First-principles data

PBEsol (partly with r2SCAN force constants) + T-matrix and Boltzmann transport predicts that F(C) in 4H-CSi in P63mc (4H polytype, hexagonal (h) C site, charge +1, F relaxed off the site, no free-carrier scattering, 1e20 defects/cm³) (remark: the same calculation in r2SCAN missed its lab check on dopants that give free carriers; from a small supercell, whose images affect the defect strongly; rough, as an atom is too loosely held to be harmonic) has a mean phonon-defect scattering rate from the mass change alone (2 THz) of 0.0051 ns⁻¹, a mean phonon-defect scattering rate from the mass change alone (3 THz) of 0.026 ns⁻¹, a mean phonon-defect scattering rate from the mass change alone (4 THz) of 0.088 ns⁻¹, a mean phonon-defect scattering rate from the mass change alone (6 THz) of 0.55 ns⁻¹, a mean phonon-defect scattering rate from the mass change alone (8 THz) of 3.2 ns⁻¹ and a mean phonon-defect scattering rate from the mass change alone (12 THz) of 2.3 ns⁻¹.